## pristine (10-10) surface of wurtzite ZnO, ordered monolayer of the thiol C11H25NS (R-SH → RS* + H*, R = 11-aminoundecyl, H* on a surface anion), packing density 2.98 molecules/nm², 1 per supercell
rev-vdW-DF2 results
remark: this kind of calculation missed its lab check
monolayer thickness (from the uncoated surface's top atom to the molecules', not counting H): 9.6 Å

## clean (-111) surface of monoclinic ZrO2, ordered monolayer of the phosphonic acid C11H26NO3P (R-PO(OH)2 → RPO3H* + H*, R = 11-aminoundecyl, H* on a surface anion), packing density 2.25 molecules/nm², 1 per supercell
rev-vdW-DF2 results
remark: this kind of calculation missed its lab check; protons moved, so the layer isn't quite the equation's product
monolayer thickness (from the uncoated surface's top atom to the molecules', not counting H): 8.6 Å

## clean α-Al2O3(1-102) surface, ordered monolayer of the thiol C10H5F17S (R-SH → RS* + H*, R = 1H,1H,2H,2H-perfluorodecyl, H* on a surface anion), packing density 3.08 molecules/nm², 3 per supercell
rev-vdW-DF2 results
remark: this kind of calculation missed its lab check
monolayer thickness (from the uncoated surface's top atom to the molecules', not counting H): 12.8 Å

## unfunctionalized GaN(10-10), ordered monolayer of the carboxylic acid C13H23F3O2 (R-COOH → RCOO* + H*, R = 12,12,12-trifluorododecyl, H* on a surface anion), packing density 2.43 molecules/nm², 2 per supercell
rev-vdW-DF2 results
remark: this kind of calculation missed its lab check
monolayer thickness (from the uncoated surface's top atom to the molecules', not counting H): 9.9 Å

## adsorbate-free Rh(111) surface, ordered monolayer of the thiol C12H10S (R-SH → RS* + ½ H2, R = biphenyl-4-yl), packing density 4.02 molecules/nm², 2 per supercell
rev-vdW-DF2 results
remark: this kind of calculation missed its lab check
monolayer thickness (from the uncoated surface's top atom to the molecules', not counting H): 9.2 Å

## unfunctionalized TiN(100), ordered monolayer of the phosphonic acid C12H24F3O3P (R-PO(OH)2 → RPO3H* + ½ H2, R = 12,12,12-trifluorododecyl), packing density 4.48 molecules/nm², 2 per supercell
rev-vdW-DF2 results
remark: this kind of calculation missed its lab check
monolayer thickness (from the uncoated surface's top atom to the molecules', not counting H): 16.3 Å

## bare CoSi2(111), ending in a Si-Co-Si trilayer, ordered monolayer of the phosphonic acid C6H7O3P (R-PO(OH)2 → RPO3H* + ½ H2, R = phenyl), 3.28 molecules per nm², 2 per cell
rev-vdW-DF2 results
remark: this kind of calculation missed its lab check; a proton has passed between the heads, so the equation gives their average form
monolayer thickness (from the uncoated surface's top atom to the molecules', not counting H): 6.1 Å

## unfunctionalized RuAl(110), ordered monolayer of the carboxylic acid C7HF5O2 (R-COOH → RCOO* + ½ H2, R = pentafluorophenyl), packing density 3.99 molecules/nm², 2 per supercell
rev-vdW-DF2 results
remark: this kind of calculation missed its lab check; r2SCAN+rVV10's magnetism here may be an artefact
monolayer thickness (from the uncoated surface's top atom to the molecules', not counting H): 8.1 Å

## bare β-Ga2O3(010), ordered monolayer of the carboxylic acid C5H10O2 (R-COOH → RCOO* + H*, R = butyl, H* on a surface anion), 2.91 molecules per nm², 2 per cell
rev-vdW-DF2 results
remark: this kind of calculation missed its lab check
monolayer thickness (from the uncoated surface's top atom to the molecules', not counting H): 4.6 Å

## adsorbate-free Ir(111) surface, ordered monolayer of the sulfonic acid C18H38O3S (R-SO3H → RSO3* + ½ H2, R = octadecyl), packing density 5.24 molecules/nm², 1 per supercell
rev-vdW-DF2 results
remark: this kind of calculation missed its lab check
monolayer thickness (from the uncoated surface's top atom to the molecules', not counting H): 24.5 Å

## 4H-SiC(0001), with one OH on each top Si atom, ordered monolayer of the aminosilane C12H29NSi (O-H* + R-SiMe2(NMe2) → O-SiMe2R* + HNMe2, R = octyl), 2.04 molecules per nm², 1 per cell
rev-vdW-DF2 results
remark: this kind of calculation missed its lab check; on the hexagonally stacked one of this polytype's two terraces
monolayer thickness (from the uncoated surface's top atom to the molecules', not counting H): 7.0 Å

## adsorbate-free Ru(0001) surface, ordered monolayer of the thiol C6HF5S (R-SH → RS* + ½ H2, R = pentafluorophenyl), packing density 2.65 molecules/nm², 1 per supercell
rev-vdW-DF2 results
remark: this kind of calculation missed its lab check; a ring has leant over, and binds through its carbons
monolayer thickness (from the uncoated surface's top atom to the molecules', not counting H): 4.9 Å

## Si(111), with one H on each top Si atom, ordered monolayer of the alkene C8H7F9 (Si-H* + R-CH=CH2 → Si-CH2CH2R*, R = 1H,1H,2H,2H-perfluorohexyl), 2.61 molecules per nm², 1 per cell
rev-vdW-DF2 results
remark: this kind of calculation missed its lab check
monolayer thickness (from the uncoated surface's top atom to the molecules', not counting H): 8.7 Å

## adsorbate-free Pt(111) surface, ordered monolayer of the alkyne C8H6 (R-C≡CH → RCC* + ½ H2, R = phenyl), packing density 5 molecules/nm², 2 per supercell
rev-vdW-DF2 results
remark: this kind of calculation missed its lab check; includes a rearrangement of the surface
monolayer thickness (from the uncoated surface's top atom to the molecules', not counting H): 6.2 Å

## adsorbate-free Ta(110) surface, ordered monolayer of the alkyne C8H6 (R-C≡CH → RCC* + ½ H2, R = phenyl), packing density 3.72 molecules/nm², 2 per supercell
rev-vdW-DF2 results
remark: this kind of calculation missed its lab check
monolayer thickness (from the uncoated surface's top atom to the molecules', not counting H): 5.5 Å

## bare θ-TaN(0001), ending in Ta, ordered monolayer of the carboxylic acid C11H5F17O2 (R-COOH → RCOO* + ½ H2, R = 1H,1H,2H,2H-perfluorodecyl), 3.84 molecules per nm², 2 per cell
rev-vdW-DF2 results
remark: this kind of calculation missed its lab check; a carboxylate has bent over, and binds through its carbon too
monolayer thickness (from the uncoated surface's top atom to the molecules', not counting H): 14.9 Å